- CdPb2Sn3Te5Se (Cm): PET-MAD-S 1.6 (machine-learned potential) incompressibility 28 GPa